Computed values

r2SCAN on HSE06 geometries gives a cobalt atom occupying a gallium lattice site in beta-gallia (charge +1, spin 1/2, on the Ga site with 6 O at a mean 2.00 Å, about Cs symmetry, nucleus: Co with 6 O at 1.84 to 1.95 Å, part of the defect and with the most spin) (remark: not checked against measurements) a ⁵⁹Co nuclear quadrupole coupling constant of -106 MHz.